Calculated properties

Task: estimate the r2SCAN result for an O atom (bonded to 2 In and 1 Ga; 3.01 Å from the defect) at interstitial H (charge -1; as H on metal; nearest metals In at 1.8 Å, Zn at 2.0 Å, Ga at 2.9 Å, Ga at 3.0 Å and Ga at 3.2 Å) in amorphous InGaZnO4 (remark: such values missed their lab check; a learned potential made the glass; usually not the lowest form at this charge; includes a lasting rearrangement of the glass).
Answer: quadrupole coupling C_Q of ¹⁷O 5.57 MHz and field-gradient asymmetry η 0.45